formula	system	theory	pull-back force on MoBr at 16.52 fs [eV/Å]	pull-back force on MoBr at 34.82 fs [eV/Å]	pull-back force on MoBr at 55.21 fs [eV/Å]	pull-back force on MoBr at 74.14 fs [eV/Å]	pull-back force on MoBr at 103.08 fs [eV/Å]	pull-back force on MoBr at 132.84 fs [eV/Å]
clean Mo(110) surface after addition of 4.8 Br/nm²	recoil ejection of MoBr from the surface, outward-normal kick to the whole MoBr group incl. shared ligands, 10 Mo-Mo and 2 Br-Mo bonds to the surface, Mo 2.13 Å below the highest atom, 0.84 nm² cell, 0 K, single trajectory at 9.63 eV recoil	r2SCAN molecular dynamics	3.31	3.29	2.75	2.40	2.16	1.86